Computed values

stannite Cu2ZnSiTe4 in I-42m, Pb substituting for Si, 1 in 5 by r2SCAN+rVV10 => substitution energy 0.19 eV